First-principles data

| Formula | Symmetry | Case | Method | Mean atomic volume [A^3/atom] |
|---|---|---|---|---|
| MoTaSSe₃ | P3m1 | -1% biaxial strain in the (0001) plane | PBE+D3(BJ) | 20 |